Calculated properties

| Formula | Symmetry | Case | Method | Remark | Result |
|---|---|---|---|---|---|
| tetragonal PbTiO3 | P4mm | Bi on Pb's site | hybrid DFT (HSE06) | spin-orbit coupling matters here, and is left out; the host's gap is unsure; this method missed its lab check | transition level below conduction band (+1/0) 0.35 eV |
| O_i defect in amorphous In-Zn oxide, cation ratio In:Zn = 1:3 | - | at a site where it rests at charge 0 as a peroxide ion, with O bonded to Zn at 2.01 Å, Zn at 2.09 Å, In at 2.21 Å, and O bonded to Zn at 1.97 Å, In at 2.15 Å | HSE06 (relaxed in HSE06) | a learned potential made the glass; not checked against measurements, and a related check on crystals missed; the RPA puts such levels lower in energy; one site in one model | transition level below conduction band (0/-2) 0.47 eV |
| O_i defect in amorphous In-Zn oxide, cation ratio In:Zn = 2:1 | - | site hosting a peroxide (O₂²⁻) unit at defect charge 0, one O lying 2.11 and 2.23 Å from two In atoms, the other 1.97 Å from Zn and 2.20 Å from In | hybrid DFT (HSE06) | a learned potential made the glass; not checked against measurements, and a related check on crystals missed; a single hole may be bound too weakly; one site in one model; includes a lasting rearrangement of the glass | transition level below conduction band (0/-1) 0.46 eV; transition level below conduction band (-1/-2) 1.02 eV; transition level above valence band (0/-1) 1.50 eV; transition level above valence band (-1/-2) 0.95 eV |
| H_i defect in amorphous In-Al oxide, cation ratio In:Al = 2:1 | - | avg. over sites | HSE06 (relaxed in HSE06) | a learned potential made the glass; not checked against measurements; the RPA puts such levels lower in energy; some of its traps are shallow in r2SCAN, and may ionise in a larger cell | transition level below conduction band (+1/-1) -0.47 eV; transition level below conduction band (+1/-1, after any downhill hop at each charge) -0.47 eV |
| Cl_O in amorphous Ga-Zn oxide (Ga:Zn = 1:1) | - | O site, originally CN = 3 with r(O–Ga) = 1.86, 1.87 Å and r(O–Zn) = 1.93 Å | HISS | a learned potential made the glass; not checked against measurements; one site in one model; the ion has left its site, so it's more like an interstitial near a neutral vacancy | transition level below conduction band (+1/-1) -0.02 eV |
| oxygen interstitial in a-Ga2O3 | - | site in which it sits as a peroxide ion with charge 0, the two O atoms having Ga neighbours at 1.93, 1.95 Å and at 1.93 Å respectively | DFT (r2SCAN) | a learned potential made the glass; not checked against measurements, and a related check on crystals missed; the RPA puts such levels lower in energy; one site in one model; includes a lasting rearrangement of the glass | transition level below conduction band (0/-2) 1.35 eV |
| B-niobium(V) oxide | C2/c | Ta_{i} | hybrid DFT (HSE06) | a lower state may be missing; spin-orbit coupling matters here, and is left out; less sure for a partly filled d or f shell; an unsure finite-size correction; the host's gap is unsure; the guest may have taken a host atom's site; this method missed its lab check | transition level below conduction band (+5/+3) 0.59 eV |
| interstitial H in amorphous In-Ge oxide (In:Ge = 5:1) | - | 155-atom sample no. 2 | HISS | a learned potential made the glass; not checked against measurements; corrected for the glass's own relaxation | transition level below conduction band (+1/-1, between each charge's most stable site, counting only the hydride at -1) -1.21 eV; transition level below conduction band (+1/-1, between each charge's most stable site) -0.67 eV |